| Formula | Symmetry | Case | Theory | Result | measured |
|---|---|---|---|---|---|
| Mg6SeTe5 | Cmmm | - | MACE-MPA-0 (machine-learned potential) | minimum optical phonon frequency ω_min at the Γ point (imaginary modes negative) -91.30 cm⁻¹ | - |
| BiNaSTe | Pmm2 | - | PET-OMAD-S (machine-learned potential) | minimum optical phonon frequency ω_min at the Γ point (imaginary modes negative) -187.9 cm⁻¹ | - |
| BaPbO3 | Imma | - | r2SCAN | minimum optical phonon frequency ω_min at the Γ point (imaginary modes negative) 64.46 cm⁻¹ | - |
| AlGa2ScO6 | Cm | - | SevenNet-l3i5 (machine-learned potential) | minimum optical phonon frequency ω_min at the Γ point (imaginary modes negative) 105.3 cm⁻¹ | - |
| ordered Al0.5In0.5GaO3 | P-3m1 | - | SevenNet-l3i5+D3(BJ) (machine-learned potential) | minimum optical phonon frequency ω_min at the Γ point (imaginary modes negative) 95.01 cm⁻¹ | - |
| Al3As2Sb | P3m1 | +1% biaxial strain in the (0001) plane | r2SCAN | minimum optical phonon frequency ω_min at the Γ point (imaginary modes negative) 40.13 cm⁻¹ | - |
| AlGaInP3 | Imm2 | - | PBEsol | minimum optical phonon frequency ω_min at the Γ point (imaginary modes negative) 72.48 cm⁻¹ | - |
| ordered Cd1.5Mg0.5SnO4 | Pm | - | SevenNet-l3i5 (machine-learned potential) | minimum optical phonon frequency ω_min at the Γ point (imaginary modes negative) 71.46 cm⁻¹ | - |
| SOD-magnesium monoxide | - | - | LDA | minimum optical phonon frequency ω_min at the Γ point (imaginary modes negative) 186.6 cm⁻¹; average high-frequency dielectric constant 2.603; directionally averaged long-wavelength refractive index 1.613; optical birefringence (extraordinary minus ordinary) 0.000 | MgO (Fm-3m): refractive index 1.736 (visible spectrum); MgO (cubic, Fm-3m): electronic permittivity 2.964 |
| wurtzite CdS | P63mc | +1% uniaxial strain along [11-20] | PBEsol | minimum optical phonon frequency ω_min at the Γ point (imaginary modes negative) 43.68 cm⁻¹ | - |
| ordered GaP0.25As0.75 | P-43m | - | GFN1-xTB (tight binding) | minimum optical phonon frequency ω_min at the Γ point (imaginary modes negative) 67.19 cm⁻¹ | - |
| HfGa4O8 | C2/m | - | GFN1-xTB (tight binding) | minimum optical phonon frequency ω_min at the Γ point (imaginary modes negative) -35.17 cm⁻¹ | - |